Calculated properties

[r2SCAN] LiTaO2 [#194], Mg interstitial (Mg_i) (remark: with one Li atom pushed out of its site): change in cell volume induced by one extra magnesium atom = 9.0 Å^3